With transition-state theory on rev-vdW-DF2//r²SCAN+rVV10 (no better than guessing on published processes), we obtain for the initial uptake of bis(acetylacetonato)dicarbonylruthenium after the inhibitor aniline (100 Pa; a full layer wherever it stays) on bare Ru(0001) versus amorphous SiO2 with 4.1 OH per nm² (precursor at 10 Pa) (remark: this method missed its lab check on sticking probabilities; first steps on ideal surfaces, not a film's selectivity; one patch of a glass that a learned potential made; the slab has a lower form; this approach missed its lab check on selectivity; uptake on Ru(0001) may be too high; uptake on SiO2 is rough) a log10 of the uptake rate on Ru(0001) over that on SiO2 (250 °C) of 11.3.